Simulation summary

Na2H(BH4) [No. 26]; DFT-LDA; ΔH_f: -0.34 eV/atom
CsCuFe2S4 [No. 8]; r2SCAN meta-GGA; ΔH_f: -0.76 eV/atom
RbCuF3 [I4/mcm]; r2SCAN+rVV10; ΔH_f: -2.42 eV/atom
YTa2C3 [No. 164]; r2SCAN meta-GGA; ΔH_f: -0.67 eV/atom
double perovskite Cs2NaScCl6 [Fm-3m]; r2SCAN+rVV10; ΔH_f: -2.48 eV/atom
MgAl2Sb2Te [No. 44]; HSEsol; ΔH_f: -0.45 eV/atom
Mg3Cd4TeS6 [No. 146]; r2SCAN+rVV10; ΔH_f: -1.09 eV/atom
MoB3P5 [No. 186], treated as non-magnetic; r2SCAN meta-GGA; ΔH_f: -0.47 eV/atom